Within PBEsol, ordered Sn₀.₂₅Ge₁.₇₅C (P3m1, no. 156) (uniaxial ε_[11-20] = +1%, ε⊥ = 0) is found to have a lowest ω_opt(Γ) (< 0 if imaginary) of 41.98 1/cm.
Within r2SCAN, ordered Mg₀.₂₅Cd₀.₅Zn₀.₂₅Te (P-42m, no. 111) is found to have a lowest ω_opt(Γ) (< 0 if imaginary) of 36.97 1/cm, an average κL at 300 K of 5.867 W/mK, a 300 K lattice thermal conductivity (LTC) transverse to the c axis of 6.098 W/mK, a lattice thermal conductivity in the c direction at 300 K of 5.405 W/mK and an average lattice thermal conductivity of the isotopically pure crystal at 300 K of 6.000 W/mK.
Within r2SCAN, FeIr2Rh (I-4m2) (at 2 GPa) is found to have a lowest ω_opt(Γ) (< 0 if imaginary) of 133.8 1/cm.
ReB₂ (R-3m, no. 166) ((10-10)-plane biaxial strain: +1.6%) was studied in PBEsol, where its lowest ω_opt(Γ) (< 0 if imaginary) equals 73.68 1/cm.
PdSrP (P-6m2, no. 187) was studied in PBEsol, where its lowest ω_opt(Γ) (< 0 if imaginary) equals 114.7 1/cm.
ordered Sn₁.₅Si₁.₅Pb (P3m1, no. 156) (ε_biax = +1% in the (10-10) plane, all other strains zero) was studied in r2SCAN (remark: doubtful: differences from other cells or methods may come from unequal k-meshes, smearings or other settings), where its lowest ω_opt(Γ) (< 0 if imaginary) equals 31.82 1/cm.
Within r2SCAN+D3(BJ), ordered W₀.₂₅Mo₀.₇₅SeTe (P3m1, no. 156) (+3.38% [1-100]/[11-20] shear strain) is found to have a lowest ω_opt(Γ) (< 0 if imaginary) of 15.82 1/cm.
ordered Mg₀.₈₇₅Cd₀.₁₂₅O (Cmmm, no. 65) was studied in PBEsol, where its lowest ω_opt(Γ) (< 0 if imaginary) equals 142.7 1/cm, its average κL at 300 K equals 11.86 W/mK and its average lattice thermal conductivity of the isotopically pure crystal at 300 K equals 12.20 W/mK.
Within PBEsol, Rb2TeO3 (P321) (+1.5% biaxial strain in the (0001) plane) is found to have a lowest ω_opt(Γ) (< 0 if imaginary) of 54.99 1/cm.
Zn₂HgCd₃Te₆ (Cm, no. 8) ((100)-plane biaxial strain: +3%) was studied in PBEsol, where its lowest ω_opt(Γ) (< 0 if imaginary) equals 26.79 1/cm.
Within PBEsol, Pd₅Mg (P-62m, no. 189) (using the RuPd₅ cell parameters) is found to have a lowest ω_opt(Γ) (< 0 if imaginary) of 105.1 1/cm.
Cu₂CaO₄ (I4₁/a, no. 88) was studied in r2SCAN, where its lowest ω_opt(Γ) (< 0 if imaginary) equals 172.6 1/cm, its average κL at 300 K equals 16.33 W/mK, its 300 K lattice thermal conductivity (LTC) transverse to the c axis equals 14.77 W/mK, its lattice thermal conductivity in the c direction at 300 K equals 19.45 W/mK and its average lattice thermal conductivity of the isotopically pure crystal at 300 K equals 16.54 W/mK.